Calculated properties

[r2SCAN meta-GGA] a-SiO₂/mostly crystalline HfO₂ interface with a 50/50 Ga/Ta mixed-oxide layer (remark: a learned potential made the glass): ΔV_T = 0.022 V, thickness increment Δt = 2.695 angstrom, energy per cation with respect to the bulk crystalline oxide = 0.229 eV
[r2SCAN meta-GGA] a-SiO₂/mostly crystalline HfO₂ interface with a 75/25 W/Ge mixed-oxide layer (remark: a learned potential made the glass): ΔV_T = -0.291 V, thickness increment Δt = 4.019 angstrom, energy per cation with respect to the bulk crystalline oxide = 0.219 eV
[r2SCAN meta-GGA] amorphous SiO2/largely crystalline HfO2 with an oxide layer of 75% Gd and 25% Zr (remark: a learned potential made the glass): ΔV_T = -0.244 V, thickness increment Δt = 2.614 angstrom, energy per cation with respect to the bulk crystalline oxide = -0.064 eV
[r2SCAN meta-GGA] a-SiO₂/mostly crystalline HfO₂ interface with a 75/25 Pa/B mixed-oxide layer (remark: a learned potential made the glass): ΔV_T = -0.244 V, thickness increment Δt = 3.013 angstrom, energy per cation with respect to the bulk crystalline oxide = 0.195 eV
[r2SCAN meta-GGA] a-SiO₂/mostly crystalline HfO₂ interface with a 50/50 Be/Ce mixed-oxide layer (remark: a learned potential made the glass): ΔV_T = -0.338 V, thickness increment Δt = 2.031 angstrom, energy per cation with respect to the bulk crystalline oxide = 0.513 eV
[r2SCAN meta-GGA] amorphous SiO2/largely crystalline HfO2 with an oxide layer of 50% Be and 50% In (remark: a learned potential made the glass): ΔV_T = -0.078 V, thickness increment Δt = 1.759 angstrom, energy per cation with respect to the bulk crystalline oxide = 0.431 eV
[r2SCAN meta-GGA] a-SiO₂/mostly crystalline HfO₂ interface with a 50/50 Ca/Dy mixed-oxide layer (remark: a learned potential made the glass): ΔV_T = -0.680 V, thickness increment Δt = 2.284 angstrom, energy per cation with respect to the bulk crystalline oxide = -0.346 eV
[r2SCAN meta-GGA] a-SiO₂/mostly crystalline HfO₂ interface with a 50/50 Ba/P mixed-oxide layer (remark: a learned potential made the glass): ΔV_T = -0.840 V, thickness increment Δt = 3.448 angstrom, energy per cation with respect to the bulk crystalline oxide = -1.714 eV